First-principles data

At the rev-vdW-DF2//r2SCAN+rVV10 level, the etch step (*Si)3Si• + SF4(g) → (*Si)3SiF + SF3(g) (the dangling bond taking F from SF4) on Si(111):F with one F per top Si (surface unit cell of 1.15 nm²) (remark: not checked against measurements) shows an energy of adsorption before the reaction step (negative if bound) of -0.29 eV, an E_rxn, isolated reactants to isolated products of -1.65 eV, a reaction energy to the adsorbed products, referenced to the separated reactants, excluding desorption of -1.79 eV and an energy change on desorption of the gaseous product of 0.13 eV.